{"compound": "TaVSn2", "space_group": "I4mm", "system": "at 3 GPa", "method": "r2SCAN meta-GGA", "ΔV/V0 [%]": -2.489}
{"compound": "Cl3Si", "space_group": "R-3", "system": "external pressure of 4 GPa", "method": "HSE06+D3", "ΔV/V0 [%]": -25.05}
{"compound": "CS14", "space_group": "R-3m", "system": "at 4.5 GPa", "method": "HSE06+D3", "ΔV/V0 [%]": -24.78}
{"compound": "In3Ga5Se5S3", "space_group": "P3m1", "system": "at 3 GPa", "method": "r²SCAN+D3(BJ)", "ΔV/V0 [%]": -7.520}
{"compound": "LaAgMo2O8", "space_group": "I-4", "system": "at 15 GPa", "method": "r2SCAN meta-GGA", "ΔV/V0 [%]": -12.63}
{"compound": "C3Si2Ti", "space_group": "P3m1", "system": "external pressure of 5 GPa", "method": "r2SCAN meta-GGA", "ΔV/V0 [%]": -2.340}
{"compound": "PtS4Sn", "space_group": "P-3m1", "system": "external pressure of 1 GPa", "method": "r²SCAN+D3(BJ)", "ΔV/V0 [%]": -3.050}
{"compound": "Cd2AsI", "space_group": "I-42d", "system": "at 1 GPa", "method": "HSE06 hybrid DFT", "ΔV/V0 [%]": -3.039}
{"compound": "CSi3", "space_group": "P3m1", "system": "external pressure of 9 GPa", "method": "r2SCAN meta-GGA", "remark": "doubtful: the cell's symmetry or starting geometry may have kept it from a lower structure", "ΔV/V0 [%]": -12.10}
{"compound": "Ga3P2Sb", "space_group": "I-4m2", "system": "external pressure of 3 GPa", "method": "r2SCAN meta-GGA", "ΔV/V0 [%]": -3.667}
{"compound": "BGaP2", "space_group": "P-4m2", "system": "external pressure of 2 GPa", "method": "r2SCAN meta-GGA", "ΔV/V0 [%]": -1.618}
{"compound": "CMgN2", "space_group": "P63/mmc", "system": "external pressure of 3 GPa", "method": "r2SCAN meta-GGA", "ΔV/V0 [%]": -2.824}